| Compound | Symmetry | Method | Remark | Maximum local magnetic moment [μB] | Saturation magnetisation μ_0M_s [T] | Modulus of the electron spin polarization P(EF) [%] |
|---|---|---|---|---|---|---|
| BaSc31S32 | Pm, no. 6 | r²SCAN | the magnetic order is undecided | 0.58 | 0.02 | 2 |